Computed values

compound  symmetry  functional  result
MgSrK2P2  P-4m2  DFT (PBEsol)  electron effective mass m* 0.20 m0
HgTa3  Pm-3n  r2SCAN meta-GGA  average DOS within approximately ±0.2 eV of the Fermi level 1.530 states/eV per atom